Calculated properties

mBEEF gives MoS$_{2}$ (No. 205) (at 2 GPa) (remark: doubtful: it includes the strain energy of another functional's geometry) a H − H(1T) of 176.2 meV atom⁻¹.